Calculations on gaseous Sb(CH3NCH2)(N(CH3)2)2 with ωB97X-D3(BJ) yield a dipole moment of 1.38 D.
Calculations on the gas-phase abstraction by NH2 from Al(N(CH3)2)3, giving Al(CH3NCH2)(N(CH3)2)2 + NH3 with transition-state theory with Eckart tunneling on r2SCAN-D4//ωB97X-D3(BJ) (remark: in ωB97M-V at 300 °C it's limited by collisions, so only an upper bound; overstated, as the saddle lies below the reactants) yield a log10 of the rate constant in cm³ molecule⁻¹ s⁻¹ (100 °C, high-pressure limit) of -9.2, a log10 of the rate constant in cm³ molecule⁻¹ s⁻¹ (200 °C, high-pressure limit) of -9.2, a log10 of the rate constant in cm³ molecule⁻¹ s⁻¹ (300 °C, high-pressure limit) of -9.1 and a log10 of the rate constant in cm³ molecule⁻¹ s⁻¹ (400 °C, high-pressure limit) of -9.1.
Calculations on O_i point defect near the interface of a-ZrO2 on a-Al2O3 (2.6 Å deep in the a-Al2O3 layer measured from interface 2, with bonds to 2 Al and 1 O when charged +2, and to 3 Al when charged -2) with DFT (r2SCAN) (remark: one site in one model; the defect moves or rebonds away from this site; not converged with the cell's size; its depth differs with its charge; the same calculation in HSE06 missed its lab check) yield an effective correlation energy U (charge -1) of -0.08 eV.
Calculations on a P vacancy near the interface of pseudomorphic In0.5Ga0.5As on InP(001) (8.2 Å into the InP from interface 1, at a site bonded to 4 In) with TASK (remark: one site in one model; a metastable level in HSE06; the same calculation in HSE06 missed its lab check) yield a transition level above valence band of In0.5Ga0.5As (+1/0) of 0.53 eV and a transition level above valence band of In0.5Ga0.5As (0/-1) of 0.35 eV.
With RPBE, we obtain for a vacancy–carbon defect pair (Vac_{W}–C_{S}) in 2H-WS2 (space group P63/mmc, No. 194) (2H polytype, at the measured lattice, charge 0, C1 symmetry, local vibrational mode: the 2nd highest of 6, mainly a stretch of S-C) a harmonic wavenumber of 739 cm-1.
Calculations on an O atom (bonded to 1 S at 1.61 Å, 1 Al at 1.93 Å and 1 In at 2.35 Å; bonded to the added S; 1.8 Å into the amorphous In3GaZn2O8 from the interface) at an O vacancy with added S (charge +6; 1.1 Å into the amorphous In3GaZn2O8 from the interface) in a stack of bilayer of a-Al2O3 on top of a-In3GaZn2O8 with PBEsol ΔSCF on HSE06 geometries (remark: atoms' shifts narrowly missed their lab check; one small model of the interface; includes a wider rearrangement of the stack; an unsure alignment; atoms move off their sites; the passivant doesn't stay bonded at the defect) yield a core-level O 1s binding-energy shift (relative to the mean line inside the amorphous In3GaZn2O8 without the defect) of 4.08 eV, an initial-state part of the O 1s shift (relative to the mean line inside the amorphous In3GaZn2O8 without the defect) of 3.64 eV and a final-state (screening) part of the O 1s shift (relative to the mean line inside the amorphous In3GaZn2O8 without the defect) of 0.44 eV.
With r2SCAN+rVV10 on rev-vdW-DF2 geometries, we obtain for an ordered monolayer of the thiol C12H23F3S (R-SH → RS* + ½ H2, R = 12,12,12-trifluorododecyl) on adsorbate-free RuAl(110) (remark: not checked against measurements; r2SCAN+rVV10's magnetism here may be an artefact; a small difference, which magnifies errors) a reaction energy per added molecule (on going from 3.19 to 3.99 per nm², negative if favourable) of -3.8 eV.
With HISS + one-dimensional multiphonon theory with HSE06 coupling, we obtain for vanadium at the lanthanum position in hexagonal La2O3 (spin magnetic moments of 2 and 3 μB in charge states 0 and -1, respectively) (remark: one vibration describes it poorly; from an extrapolated curve; other routes probably dominate; such values missed their lab check badly, and real capture can be far faster) a direct multiphonon capture cross-section at 300 K (electron capture at charge 0) of 1.8e-18 cm².
With rev-vdW-DF2, we obtain for the band of the skeletal bend at CH bonded to two C and Cu (2 modes per cell) at the reacting site after the step RuCp2 → Ru(C5H5)* + C5H5* on bare Cu(111) surface (lateral cell size 0.9 nm²) (remark: not checked against measurements; the product may have lower forms) an infrared intensity (per cell, field normal to the surface) of 0.0 km/mol.
With hybrid DFT (HSE06), we obtain for manganese at the aluminum position (Mn_{Al}) in alpha-Al2O3 (space group R-3c, No. 167) (charge 0, spin 2, about C1 symmetry, nucleus: Al with 6 O at 1.85 to 1.97 Å, 2.81 Å from the atom with the most spin) (remark: the isotropic part lacks core polarization) a principal ²⁷Al hyperfine value (smallest in size) of 1.59 MHz, a principal ²⁷Al hyperfine value (middle in size) of 1.61 MHz and a principal ²⁷Al hyperfine value (largest in size) of 4.35 MHz.
With RPBE, we obtain for Co diffusion along the Σ = 5 symmetrical [001] tilt boundary on the (310) plane in body-centred cubic Nb (remark: the same calculation in r2SCAN missed its lab check) an energy of the pair of substitutional Co and a vacancy on Nb sites above the most stable state of Co there of 0.65 eV.
With DD-PBE0, we obtain for self-trapped holes (a peroxide at charge +2) in amorphous Ga-Zn oxide (Ga:Zn = 2:1) (E_F = E_CBM, with the perfect film as reference) (remark: a learned potential made the glass; not checked against measurements, and a related check on crystals missed) a standard deviation over sites at the top of the valence band of the formation energy (charge +2) of 0.34 eV.
With DD-PBE0 on HSE06 geometries, we obtain for a vacancy–manganese defect pair (Vac_{N}–Mn_{Ga}) in GaN (charge +3, spin 2, about Cs symmetry, nucleus: Ga with 4 N at 1.92 to 1.99 Å, 3.13 Å from the atom with the most spin, mean of 2 alike) (remark: the sign means little, as η is near 1) a quadrupole coupling eQVzz/h of ⁶⁹Ga of 15.6 MHz.
Calculations on the wet-etch step in which aqueous OH⁻ and N(CH3)4⁺ together break the Si-N bond of the SiCN model Si(CH3)(OH)2-NHSiH3 (associative route in 1 M pre-associated etchant with 3 extra explicit solvent waters) with PBE0-D3(BJ)/SMD//B3LYP-D4 (remark: this method missed its lab check; the change with temperature is unreliable; ωB97M-V's Si-N barriers are far below those from measured etch rates) yield a log10 of the Eyring rate per bond in s⁻¹ (80 °C, 1 mol/L of preassociated etchant) of 1.7.
With r2SCAN on r2SCAN+rVV10 geometries, we obtain for a C atom (bonded to 3 H and C; one of 9 alike) of intact adsorbed Ta(NtBu)(NEt2)3 on beta-Si3N4 (0001) (clean surface) (surface concentration Γ = 0.67 nm⁻²) (remark: the surface is metastable, as it has a lower form) a Bader charge of C (ground state) of -0.01 e, a Bader charge of C (with the core hole, counting its charge) of -1.15 e, an adsorbate's gain of Bader electrons with the core hole (which overstates the charge transfer) of 0.13 and a range of the initial-state C 1s shifts over the like atoms (highest less lowest) of 0.70 eV.
Calculations on an In atom (bonded to 6 O; 2.95 Å from the defect) at interstitial H (charge +1; as a hydroxyl; nearest metals Zn at 2.4 Å, Zn at 2.4 Å, Zn at 2.6 Å, In at 2.6 Å and In at 2.9 Å) in amorphous InZnO_x (In/Zn = 1/3) with DFT (r2SCAN) (remark: not checked against measurements; a learned potential made the glass; without the cell's charged background, about 0.2 eV higher per unit of positive charge; with the core hole its sign may differ) yield an initial-state In 1s binding-energy shift (relative to its element's mean in the defect-free film) of 0.51 eV and an initial-state In 1s binding-energy shift (relative to the same atom without the defect) of 0.35 eV.